DFT results

| Formula | Symmetry | Theory | Remark | Result |
|---|---|---|---|---|
| NiHf3Se6 | P63cm | r2SCAN+rVV10 | - | hole mass in the heaviest direction 1.49 mₑ; holes' distance to the next band at their edge 0.00 eV; holes' least distance to the next band, among the states near their edge 0.00 eV; distance from the holes' edge to the other spin's 0.00 eV |
| Zn2BeSe2Br2 | P-421m | a calculation of effective masses (r2SCAN on HSE06's structure, without spin-orbit coupling) | or more | hole mass in the heaviest direction 50 mₑ |
| ScIn5Se3S6 | P63cm | r2SCAN+rVV10 | - | hole mass in the heaviest direction 4.77 mₑ; holes' distance to the next band at their edge 0.19 eV; holes' least distance to the next band, among the states near their edge 0.10 eV; distance from the holes' edge to the other spin's 0.00 eV |
| Ba3Sn2O5S2 | P4/mmm | r2SCAN+rVV10 | or more | hole mass in the heaviest direction 50 mₑ |
| Ag5Ta3F20 | Cmm2 | a calculation of effective masses (r2SCAN on HSE06's structure, without spin-orbit coupling) | or more | hole mass in the heaviest direction 50 mₑ |
| CaGaB2O5(OH) | Pna21 | r2SCAN | or more | hole mass in the heaviest direction 50 mₑ |
| AlGeSi2Te | R-3m | r2SCAN+rVV10 | - | hole mass in the heaviest direction 1.23 mₑ; holes' distance to the next band at their edge 0.24 eV; holes' least distance to the next band, among the states near their edge 0.14 eV; distance from the holes' edge to the other spin's 0.00 eV |
| ScSnS3 | P3112 | r2SCAN | - | hole mass in the heaviest direction 1.02 mₑ; holes' distance to the next band at their edge 0.82 eV; holes' least distance to the next band, among the states near their edge 0.43 eV; distance from the holes' edge to the other spin's 0.00 eV |
| GeSi2O6 | P212121 | r2SCAN | or more | hole mass in the heaviest direction 50 mₑ |
| LuCuZn2Te4 | R3m | r2SCAN+rVV10 | - | hole mass in the heaviest direction 1.21 mₑ; holes' distance to the next band at their edge 0.12 eV; holes' least distance to the next band, among the states near their edge 0.04 eV; distance from the holes' edge to the other spin's 0.00 eV |
| ScAsSe2S | P63/m | r2SCAN+rVV10 | - | hole mass in the heaviest direction 0.65 mₑ; holes' distance to the next band at their edge 0.53 eV; holes' least distance to the next band, among the states near their edge 0.29 eV; distance from the holes' edge to the other spin's 0.00 eV |
| KSbO(OH)4 | P-1 | r2SCAN | or more | hole mass in the heaviest direction 50 mₑ |
| Li2GaGeO3N | P21 | a calculation of effective masses (r2SCAN on HSE06's structure, without spin-orbit coupling) | or more | hole mass in the heaviest direction 50 mₑ |
| HfTa2TeO10 | I-4m2 | a calculation of effective masses (r2SCAN on HSE06's structure, without spin-orbit coupling) | or more | hole mass in the heaviest direction 50 mₑ |
| Se2S | P2/c | r2SCAN | - | hole mass in the heaviest direction 2.27 mₑ; holes' distance to the next band at their edge 0.60 eV; holes' least distance to the next band, among the states near their edge 0.19 eV; distance from the holes' edge to the other spin's 0.00 eV |
| GaAlSi2As2 | P63mc | r2SCAN+rVV10 | - | hole mass in the heaviest direction 0.67 mₑ; holes' distance to the next band at their edge 0.00 eV; holes' least distance to the next band, among the states near their edge 0.00 eV; distance from the holes' edge to the other spin's 0.00 eV |